Computed values

At the r2SCAN+D3(BJ) level, InGaPSb(11-20) (P3m1, trigonal) (6.3 Å slab) (remark: doubtful: it includes the strain energy of another functional's geometry) shows a surface energy γ of 0.46 J/m^2.
According to r2SCAN+SOC, ZrTe2(010) (C2/m, monoclinic) (5.8 Å slab) (remark: doubtful: it includes the strain energy of another functional's geometry) has a surface energy γ of 0.87 J/m^2.
At the DFT-HSE06 level, In2GaTe2Se(100) (Imm2, orthorhombic) (8.4 Å slab) (remark: doubtful: it includes the strain energy of another functional's geometry) shows a surface energy γ of 0.27 J/m^2.
According to BEEF-vdW, K4ZnSb2(10-10) (R-3m, rhombohedral) (8.6 Å slab) (remark: doubtful: it includes the strain energy of another functional's geometry) has a surface energy γ of 0.32 J/m^2.
At the r2SCAN+rVV10 level, the (110) surface of HfTi4MoN6 (C2/m) (8.6 Å film) shows a surface energy γ of 2.53 J/m^2.
At the DFT (LDA) level, NbMo(110) (Pm-3m, cubic) (13.6 Å slab) (remark: doubtful: it includes the strain energy of another functional's geometry) shows a surface energy γ of 2.97 J/m^2.
At the DFT-r2SCAN level, Ta2WMoC4(11-20) (P3m1, trigonal) (4.4 Å slab) shows a surface energy γ of 3.28 J/m^2.
At the PET-OMAD-S (machine-learned potential) level, Ag7Cu(110) (P4/mmm, tetragonal) (4.0 Å slab) shows a surface energy γ of 1.21 J/m^2.
According to PET-OMAD-S (machine-learned potential), Hf3GaN(110) (Cmcm, orthorhombic) (12.7 Å slab) has a surface energy γ of 2.12 J/m^2.
At the DFT-HSE06 level, WAlO4(010) (P2_1/c, monoclinic) (4.5 Å slab) (remark: doubtful: it includes the strain energy of another functional's geometry) shows a surface energy γ of 0.84 J/m^2.
According to DFT-HSE06, Sc2In2GaN5(010) (Immm, orthorhombic) (6.8 Å slab) has a surface energy γ of 0.98 J/m^2.
At the r2SCAN+D3(BJ) level, the (11-20) surface of CaAlAsO (P63mc) (9.7 Å film) shows a surface energy γ of 1.07 J/m^2.
According to PET-OMat-S (machine-learned potential), the (100) surface of VCr7 (I4/mmm) (4.0 Å film) has a surface energy γ of 3.09 J/m^2.
According to DFT-PBEsol, Ga2GeTe(110) (I-42d, tetragonal) (12.6 Å slab) has a surface energy γ of 0.59 J/m^2.
According to DFT-r2SCAN, the (110) surface of TiTaNbRu3 (P4mm) (4.3 Å film) has a surface energy γ of 2.38 J/m^2.
At the DFT-r2SCAN level, Ni5Cu(101) (P4/mmm, tetragonal) (9.6 Å slab) shows a surface energy γ of 2.35 J/m^2.
According to vdW-DF-cx, the (0001) surface of TaRu3 (P63/mmc) (8.7 Å film) (remark: doubtful: it includes the strain energy of another functional's geometry) has a surface energy γ of 2.75 J/m^2.
At the DFT-r2SCAN level, the (010) surface of Sc2CoSiGe (C2/m) (3.9 Å film) shows a surface energy γ of 1.97 J/m^2.
According to DFT-r2SCAN, MoNi2(10-10) (P6/mmm, hexagonal) (10.5 Å slab) has a surface energy γ of 2.90 J/m^2.
At the SOGGA level, IrCo2Pt(11-20) (R-3m, rhombohedral) (6.6 Å slab) (remark: doubtful: it includes the strain energy of another functional's geometry) shows a surface energy γ of 2.83 J/m^2.
According to r2SCAN+SOC, Pd4Cu3Al2(10-11) (P-3m1, trigonal) (9.9 Å slab) (remark: doubtful: it includes the strain energy of another functional's geometry) has a surface energy γ of 1.98 J/m^2.
At the optPBE-vdW level, NiAgCu2In2(11-20) (P3m1, trigonal) (4.4 Å slab) (remark: doubtful: it includes the strain energy of another functional's geometry) shows a surface energy γ of 0.79 J/m^2.
According to DFT-PBEsol, the (100) surface of NbPd7 (I4/mmm) (5.9 Å film) has a surface energy γ of 2.14 J/m^2.
At the DFT (LDA) level, Ag2SnSe3(010) (Cmc2_1, orthorhombic) (11.0 Å slab) (remark: doubtful: it includes the strain energy of another functional's geometry) shows a surface energy γ of 0.35 J/m^2.